RPBE gives diffusive transport of chlorine along the Σ3[1-10](112) symmetric tilt GB in rhodium (fcc) (remark: the same calculation in r2SCAN missed its lab check) an Em of the substitutional Cl–Rh vacancy pair along [1-10] of 1.44 eV, an Em of the substitutional Cl–Rh vacancy pair along [11-1] of 1.42 eV and a chlorine interstitial or interstitialcy migration barrier in the [1-10] direction of 0.39 eV.